DFT results

According to ωB97M-V//PBE0-D3(BJ), the gas-phase reaction AlBr3(NHMe2) → AlBr3 + HNMe2 (remark: this method missed its lab check) has a bond dissociation enthalpy at 298 K of 177.3 kJ mol⁻¹, a reaction Gibbs energy, Δ_rG, at T = 298 K and p = 1 bar of 127 kJ mol⁻¹, a reaction Gibbs energy, Δ_rG, at T = 500 K and p = 1 bar of 91 kJ mol⁻¹ and a reaction Gibbs energy, Δ_rG, at T = 700 K and p = 1 bar of 56 kJ mol⁻¹.
According to DD-r2SCAN, V_O in rhombohedral perovskite LaAlO₃ (lowest formation energy configuration for each q) (remark: rough, as the host's stress is far from linear; the supercell may bias an open shell's anisotropy; not checked against measurements) has a min eig(P_ij), elastic dipole tensor, q = +1, E_F − E_VBM = 0 (positive for expansion) of -3.3 eV, a P_2 (principal elastic dipole components ordered P_1 ≤ P_2 ≤ P_3, positive = expansive), q = +1, E_F = E_VBM of 0.1 eV and a largest principal elastic dipole component, q = +1, Fermi level referenced to and set at the VBM (positive sign for lattice dilation) of 0.4 eV.
At the ωB97M-V/SMD//B3LYP-D4 with 12 explicit outer waters and a learned potential's vibrations level, the aqueous conversion of [ZrF4(H2O)4] (dodecahedral, singlet) to [ZrF4(H2O)2] (octahedral, singlet) (H₂O(l) used to balance the equation) (remark: not checked against measurements; unsure by about 10 kJ/mol) shows a standard Gibbs free energy change at 25 °C of 21.0 kJ mol⁻¹.
According to rev-vdW-DF2, an ordered monolayer of the phosphonic acid C18H39O3P (R-PO(OH)2 → RPO3H* + ½ H2, R = octadecyl) on clean Ag(111) (coverage 3.97 molecules nm⁻², 2 per surface cell) (remark: not checked against measurements) has a reaction energy per molecule relative to the uncoated surface and gas-phase molecules (negative = favorable) of -2.52 eV, a reaction energy per unit area relative to the uncoated surface and gas-phase molecules (negative = favorable) of -10.0 eV/nm² and a WF of the uncoated surface of 4.80 eV.
At the LAK on r2SCAN geometries level, heavily tellurium-doped InP (F-43m, 1.2×10²¹ dopant atoms/cm³ on 6.25% of the phosphorus sites) (without spin-orbit coupling, r2SCAN+rVV10 cell size and shape kept as before doping, periodically spaced neutral dopants) (remark: the same calculation in HSE06 missed its lab check; the sampled k-points may miss some valleys) shows a Fermi level relative to the valence band maximum of 2.495 eV, an upward shift of the absorption onset energy of 0.995 eV, an optical effective mass of electrons m*_opt of 0.323 m₀ and a bare plasma energy of 2.29 eV.
According to optB88-vdW//rev-vdW-DF2, CH3C(O)2CHC(CH3)O adsorbed on Ir(211) (remark: the same calculation in rev-vdW-DF2 missed its lab check) has a ΔE_f (vs. CH₄(g), H₂O(g), H₂(g)) of 4.03 eV.
According to PBEsol on HSE06 geometries, interstitial H (charge -1; 7.9 Å into the Si from the interface; nearest its centre are H at 0.0 Å, Si at 1.7 Å and Si at 2.4 Å) in a stack of Si(001) with an overlayer of Si₄O₅N₂ (remark: atoms' shifts narrowly missed their lab check; one small model of the interface) has an initial-state ΔBE(Si 2p) due to the defect (avg. of 2 atoms, 2.9 Å from defect center) of -0.27 eV, an initial-state Si 2p binding energy shift due to the defect, for a single atom 4.2 Å from the defect centre of -0.55 eV and an initial-state ΔBE(Si 2p) due to the defect (avg. of 5 atoms, 4.4 Å from defect center) of -0.26 eV.
At the HISS level, Fe_Hf in monoclinic HfO₂ (space group No. 14) (net spin moment: 5 μB for charge -1, 4 μB for charge -2) (remark: such barriers missed their lab check, and real ones can be far lower) shows a Marcus activation energy for electron capture by the defect in charge state -1 of 0.69 eV.